According to DD-PBE0, V_O defect in amorphous InGaZnO4 (168-atom supercell, sample 7, EF at the CBM, referenced to ½O2) (remark: a learned potential made the glass; not checked against measurements) has a formation energy at the most stable site (charge +2) of 2.65 eV and a formation energy at the most stable site (charge 0) of 2.50 eV.